PrEuTiO4 (Pc) by r2SCAN+U => enthalpy of formation -3.4 eV/atom
Ru3S5F2 (Pc) by r2SCAN+rVV10 => mass per unit volume 5.69 g/cm3, energy relative to competing phases 25 meV per atom, E_coh per atom 4.74 eV/atom